According to RPBE//rev-vdW-DF2, AlCl adsorbed on Al/Cu-terminated θ-CuAl2(101) (remark: the same calculation in rev-vdW-DF2 missed its lab check on binding energies) has a harmonic Gibbs free energy of adsorption at 10 Pa and 200 °C of -0.54 eV, a harmonic Gibbs free energy of adsorption at 10 Pa and 300 °C of -0.31 eV and a harmonic Gibbs free energy of adsorption at 10 Pa and 400 °C of -0.08 eV.